Calculated properties

The recoil ejection of H from the surface of surface obtained by adding 0.8 HBr units per nm² to clean Si(100) with p(2×2) dimer buckling (T = 0 K, cell area A = 1.18 nm², E<sub>recoil</sub> = 3.687 eV, outward and ⊥ surface, H bound to 1 surface Si, height −0.63 Å relative to the topmost atom, single trajectory) was studied in r²SCAN molecular dynamics, where its force on H at 2.14 fs (positive back toward the surface) equals 2.94 eV/Å, its force on H at 4.96 fs (positive back toward the surface) equals 2.41 eV/Å, its force on H at 9.22 fs (positive back toward the surface) equals 0.78 eV/Å and its force on H at 15.28 fs (positive back toward the surface) equals 0.31 eV/Å.

Within ωB97M-V/C-PCM//B3LYP-D4, the aqueous oxidation of the Si-Si bond of SiH3-SiH3 (a cluster model of silicon) by peracetic acid with HF (3 further explicit waters, etchant at 1 mol/L, its parts already together, one-step oxidation) (remark: this method missed its lab check) is found to have a ΔG(separated reactants → reactant complex) at 25 °C of 32.0 kJ/mol.

Within r²SCAN+rVV10, a free-standing (100) slab of monoclinic (P21/c) Hf<sub>0.5</sub>Zr<sub>0.5</sub>O<sub>2</sub> with 6 cation layers (alternately stacked Hf and Zr planes, 2 F replacing one O at a coverage of 1 substitution(s) per 27 Å² cell on each face) (remark: not checked against measurements) is found to have a bulk-referenced out-of-plane strain between cation planes 1 and 2 (labeled from the surface, two-face average) of 1.1 %, a bulk-referenced out-of-plane strain between cation planes 2 and 3 (labeled from the surface, two-face average) of 0.2 % and a bulk-referenced out-of-plane strain between cation planes 3 and 4 (labeled from the surface, two-face average) of -0.1 %.

Within rev-vdW-DF2//r²SCAN+rVV10, W(NtBu)2(NMe2)2 adsorbed on α-cristobalite SiO2(101) with 4.9 F per nm² (coverage 0.61 per nm², intact) (remark: not checked against measurements) is found to have a ΔE<sub>ads</sub> (negative means binding) of -0.54 eV.

Within r²SCAN on HSE06 geometries, a barium–lithium defect pair (Ba<sub>Hf</sub>–Li<sub>i</sub>) in monoclinic hafnium oxide (charge 0, spin 1/2, about C1 symmetry, nucleus: O with 3 Hf at 2.04 to 2.12 Å, 2.63 Å from the atom with the most spin) (remark: this charge is never the stable one) is found to have a ¹⁷O C<sub>Q</sub> of -0.56 MHz and a N↑ − N↓ in the atom's Voronoi cell of 0.031 electrons.

Within RPBE ΔSCF on r²SCAN+rVV10 geometries, an Al atom (in C2H6Al; bonded to 2 C, and to Al of the surface) of the adsorbed product of the step AlMe3 → AlMe2* + Me* on bare Al(111) (coverage 0.91 per nm²) (remark: its lab check passed, but had no case like this; the product may have lower forms) is found to have an Al 2p3/2 binding energy (referenced to the Fermi level, calibrated to one measured line) of 72.54 eV and an Al 2p3/2 binding energy shift relative to the substrate peak of -0.10 eV.

A silicon–vacancy defect pair (SiIn–VIn) in CuAu-type InGaAs<sub>2</sub> (In/Ga ordered on alternating (001) planes (real alloy mostly random), charge state -1, Cs symmetry) was studied in RPBE at r²SCAN's lattice, where its average Si–As bond length (4 bonds of the defect Si, 64-site supercell, single k-point) equals 2.435 Å.

Vacancy-mediated manganese diffusion in tantalum nitride in #187 (substitutional on the N site, paired with V_N) was studied in RPBE on r²SCAN geometries (remark: not checked against measurements; activation energies built on it missed their lab check), where its migration barrier within the (001) plane equals 3.69 eV and its highest saddle-point energy for solute jumps, relative to the most stable solute–vacancy pair equals 2.74 eV.